DFT results

| formula | symmetry | system | theory | result |
|---|---|---|---|---|
| Ni4Pd3Fe | I4/mmm | - | DFT-PBEsol | N(E) within ~0.4 eV of EF 1.080 states/eV per atom; spin polarization near the Fermi level -47.67 %; largest on-site spin moment 3.014 μ_B |
| InSb3SeTe5 | R3m | neutral Te vacancy (site 4 of 5), 40-atom cell | rVV10 | N(E) within ~0.4 eV of EF 0.271 states/eV per atom |